DFT results

Within r2SCAN+U, MnTiO4 (P2/c) is found to have an avg. Bader vol. (Mn) of 6.6 Å³, an avg. Bader vol. (Ti) of 6.8 Å³ and an avg. Bader vol. (O) of 11.2 Å³.
Within r2SCAN+rVV10, tetragonal OsK2O2Br4 (#139) is found to have an avg. Bader vol. (K) of 21.1 Å³, an avg. Bader vol. (Os) of 13.0 Å³, an avg. Bader vol. (O) of 18.3 Å³ and an avg. Bader vol. (Br) of 35.0 Å³.
NaBr2Cl6 (C2/c) was studied in r2SCAN+rVV10, where its avg. Bader vol. (Na) equals 9.5 Å³, its avg. Bader vol. (Br) equals 31.0 Å³ and its avg. Bader vol. (Cl) equals 30.6 Å³.
Within r²SCAN, cubic CuRh2Ta (#225) is found to have an avg. Bader vol. (Ta) of 12.5 Å³, an avg. Bader vol. (Rh) of 16.5 Å³ and an avg. Bader vol. (Cu) of 11.2 Å³.
Within r2SCAN+rVV10, monoclinic C16H14BaO8 (#15) is found to have an avg. Bader vol. (Ba) of 25.7 Å³, an avg. Bader vol. (H) of 4.9 Å³, an avg. Bader vol. (C) of 9.8 Å³ and an avg. Bader vol. (O) of 17.8 Å³.
trigonal CrBaRbCl6 (#163) was studied in r2SCAN+U+rVV10, where its avg. Bader vol. (Rb) equals 28.3 Å³, its avg. Bader vol. (Ba) equals 29.0 Å³, its avg. Bader vol. (Cr) equals 9.2 Å³ and its avg. Bader vol. (Cl) equals 33.9 Å³.
LiTl2EuCl6 (P21/c) was studied in r2SCAN+rVV10, where its avg. Bader vol. (Li) equals 3.7 Å³, its avg. Bader vol. (Tl) equals 30.7 Å³, its avg. Bader vol. (Eu) equals 16.7 Å³ and its avg. Bader vol. (Cl) equals 30.7 Å³.
monoclinic VCaCsO4 (#11) was studied in r²SCAN, where its avg. Bader vol. (Cs) equals 36.6 Å³, its avg. Bader vol. (Ca) equals 12.5 Å³, its avg. Bader vol. (V) equals 7.4 Å³ and its avg. Bader vol. (O) equals 17.9 Å³.
Within r²SCAN, monoclinic Pt8Pd2Sb (#12) is found to have an avg. Bader vol. (Pd) of 14.1 Å³, an avg. Bader vol. (Pt) of 16.2 Å³ and an avg. Bader vol. (Sb) of 14.2 Å³.
triclinic C20H12N4S4 (#2) was studied in r2SCAN+rVV10, where its avg. Bader vol. (C) equals 10.3 Å³, its avg. Bader vol. (H) equals 6.8 Å³, its avg. Bader vol. (N) equals 15.5 Å³ and its avg. Bader vol. (S) equals 25.7 Å³.
orthorhombic Li4SbS4 (#63) was studied in r²SCAN, where its avg. Bader vol. (Li) equals 3.7 Å³, its avg. Bader vol. (Sb) equals 22.3 Å³ and its avg. Bader vol. (S) equals 36.3 Å³.
Within r2SCAN+U+rVV10, Cr(NH3)4(OH)Cl2·2H2O (P-1) is found to have an avg. Bader vol. (N) of 14.6 Å³, an avg. Bader vol. (H) of 2.9 Å³, an avg. Bader vol. (Cr) of 8.1 Å³, an avg. Bader vol. (O) of 17.8 Å³ and an avg. Bader vol. (Cl) of 31.6 Å³.